{"formula": "c-boron nitride", "case": "nitrogen self-interstitial, charge 0, spin 1/2, about D2 symmetry, nucleus: B with 4 N at 1.53 to 1.57 Å, 3.58 Å from the atom with the most spin, mean of 4 alike", "xc": "r2SCAN on HSE06 geometries", "remark": "in a test radical the isotropic part was over 25% off the all-electron value", "¹¹B Fermi contact term A_iso [MHz]": 7.74, "b(¹¹B) (A∥ = a + 2b) [MHz]": 1.24}